Formula	Symmetry	Case	Theory	Result
rhombohedral Hf3NbC2N2	R3m	-	DFT-PBEsol	DOS within ~0.2 eV of E_F 0.279 states/eV per atom
TaNi7	P-6m2	-	AM05	DOS within ~0.2 eV of E_F 1.409 states/eV per atom
orthorhombic CaCuO2	Cmmm	-	DFT-PBEsol	DOS within ~0.2 eV of E_F 0.271 states/eV per atom; Voigt–Reuss–Hill shear modulus 45.91 GPa; modulus of elasticity (Hill average) 122.9 GPa; ν_VRH 0.338; longitudinal sound velocity v_l (polycrystalline) 6.204 km s⁻¹; polycrystalline transverse sound velocity 3.067 km s⁻¹
trigonal Fe2Pt7	P-31m	uniaxial [0001] strain of +1.5%	MS2	DOS within ~0.2 eV of E_F 0.837 states/eV per atom; spin polarization near E_F -22.18 %; highest spin moment of any atom 3.250 μB
cubic CrFe3Te4	P-43m	(001)-plane biaxial strain: -3%	DFT-r2SCAN	DOS within ~0.2 eV of E_F 0.850 states/eV per atom; spin polarization near E_F -2.63 %; highest spin moment of any atom 2.749 μB
CrCo2	Cmcm	+1% biaxial strain in the (001) plane	DFT-PBEsol	DOS within ~0.2 eV of E_F 1.127 states/eV per atom; ΔE vs. the undeformed cell 3.817 meV per atom; average of the two in-plane principal stresses (tension taken as positive) 5.763 GPa
tetragonal TaPdNi2	P4/mmm	constrained to the TaFeNi2 lattice	MS1	DOS within ~0.2 eV of E_F 1.111 states/eV per atom; average electron speed at the Fermi level 2.282 10⁵ m/s; spin polarization near E_F 42.74 %; highest spin moment of any atom 0.259 μB
MgHf3Pt2	P4/mmm	-	DFT-PBEsol	DOS within ~0.2 eV of E_F 0.776 states/eV per atom; Voigt–Reuss–Hill shear modulus 43.18 GPa; modulus of elasticity (Hill average) 117.4 GPa; elastic stiffness constant C11 195.2 GPa; elastic stiffness constant C12 143.5 GPa; elastic stiffness constant C13 108.7 GPa